Computed values

| Compound | Space group | Functional | Result |
|---|---|---|---|
| C12H11IN2O | P-1 | r2SCAN+rVV10 | convex hull distance ΔE_hull 231 meV per atom; E_coh 4.97 eV per atom; ρ_calc 1.93 g/cc; E_form (SOC) -0.078 eV per atom |
| C40H26Br2 | C2 | r2SCAN+rVV10 | m* of holes at 7° from the a-axis 1.3 m_0; hole effective mass along b 10 m_0; effective hole mass along a direction tilted 7° from the normal to the a–b plane 16 m_0 |